PET-OMAD-S (machine-learned potential) predicts that rhombohedral BeCd3S2Se2 [R3m] (remark: without LO-TO splitting) has a maximum zone-center phonon frequency (no LO-TO splitting) of 583 cm^-1.
PET-OMat-S (machine-learned potential) gives tetragonal intermetallic ZrAuGa2 [P4/mmm] (remark: without LO-TO splitting) a maximum zone-center phonon frequency (no LO-TO splitting) of 214 cm^-1.